First-principles data

## trigonal In₂GaSbSe₃ [P3m1, no. 156]
r²SCAN+rVV10 results
E_f: -0.53 eV per atom

## monoclinic Cs₂BrCl₅ [P2/m, no. 10]
r²SCAN+rVV10 results
E_f: -1.34 eV per atom

## TlPo2 [I4/mmm]
r²SCAN+rVV10 results
E_f: -0.09 eV per atom

## K4Ti3O6F4 [Fmm2]
r²SCAN+rVV10 results
E_f: -3.10 eV per atom